DFT results

ordered Hf$_{0.75}$Zr$_{0.25}$O$_2$ (Pmm2), neutral $\mathrm{V_{O}}$ defect (site 5 of 6), 24-atom cell, from the pure elements by PW91 (remark: doubtful: it includes the strain energy of another functional's geometry) → E$_{form}$ 5.92 eV